Calculations on SrIrNiP2 (space group I-4m2) (on the lattice of CaIrNiP2) with LDA yield a mean density of states in a window of roughly ±0.2 eV centred on E_F of 0.634 states/eV per atom. With LDA, we obtain for CuZnGe (space group F-43m) (on the lattice of AuZnGe) a calculated E_gap of 0.00 eV. Calculations on Hg₃Zn₅S₅Se₃ (space group P3m1) ((0001) biaxial strain, ε = -2.4%) with HSE06 yield a volume per atom of 22.6 Å³ per atom. With MACE-MPA-0 (machine-learned potential), we obtain for Al₃B₂P₄Sb (space group R3m) a G_H of 23.21 GPa, an E_VRH of 63.57 GPa, a c11 of 106.0 GPa, a c12 of 53.54 GPa, a c13 of 74.74 GPa and a c33 of 130.2 GPa.